Computed values

At the r²SCAN+rVV10 with HSE06 band edges level, Cmce Ga(001) on a Pmc2$_1$ AlGaN$_2$(100) [wurtzite (11-20)] substrate (remark: this method failed a lab check: a barrier's change between two metals on one substrate) shows an electron barrier of 1.80 eV and a hole barrier of 2.59 eV.

According to r²SCAN+rVV10 with HSE06 band edges, Fm-3m Cu(110) on a R-3c IrF$_3$(01-12) substrate, lattice match 3 (remark: this method failed a lab check: a barrier's change between two metals on one substrate) has an electron barrier of 2.34 eV and a hole barrier of 0.890 eV.

At the r²SCAN+rVV10 with HSE06 band edges level, P6/mmm SrPd$_5$(10-10) on a Fm-3m CaSe(100) substrate (remark: this method failed a lab check: a barrier's change between two metals on one substrate) shows an electron barrier of 1.11 eV and a hole barrier of 1.74 eV.

At the r²SCAN+rVV10 with HSE06 band edges level, P-62m TaN(11-20) on a R3c LiNbO$_3$(11-20) substrate (remark: this method failed a lab check: a barrier's change between two metals on one substrate) shows an electron barrier of 0.797 eV and a hole barrier of 4.24 eV.

At the r²SCAN+rVV10 with HSE06 band edges level, Fm-3m Pt(111) on a Fm-3m Rb$_2$Te(111) substrate, lattice match 2 (remark: this method failed a lab check: a barrier's change between two metals on one substrate) shows an electron barrier of 0.244 eV and a hole barrier of 2.28 eV.

At the r²SCAN+rVV10 with HSE06 band edges level, ML phosphorene/Nb(100) (remark: the sheet didn't stay whole; this method failed a lab check: a barrier's change between two contacts, against spectra) shows an electron barrier of 0.866 eV and a hole barrier of 0.651 eV.

At the r²SCAN+rVV10 with HSE06 band edges level, P6$_3$/mcm Zr$_5$Ge$_3$(10-10) on an I-42d CdGeAs$_2$(110) substrate (remark: this method failed a lab check: a barrier's change between two metals on one substrate) shows an electron barrier of -0.182 eV and a hole barrier of 0.636 eV.

According to r²SCAN+rVV10 with HSE06 band edges, Fm-3m Ag(111) on a F-43m BAs(111)A substrate, lattice match 3 (remark: this method failed a lab check: a barrier's change between two metals on one substrate) has an electron barrier of 1.26 eV and a hole barrier of 0.494 eV.